{"formula": "HCOOH* dissociation to CHOH* + O* on Br/Mo(110) with 5.3 Br atoms/nm²", "case": "supercell area of 1.12 nm²", "xc": "harmonic transition-state theory on rev-vdW-DF2", "remark": "this method missed its lab check on clean surfaces' barriers; the layer rearranges into a higher form than its reference, and a lower one may exist; an adsorbed state may be short-lived; the barrier may be too high, as the path starts above the reactants' lowest state", "log10 of the reverse rate constant in s⁻¹ at 300 °C, per site at unit coverages": 1.2}